{"compound": "Ca-Zn-Sn compound CaZnSn2", "space_group": "P4/mmm, no. 123", "method": "optB88-vdW", "density of states within about 0.2 eV of the Fermi energy [states/eV per atom]": 0.452}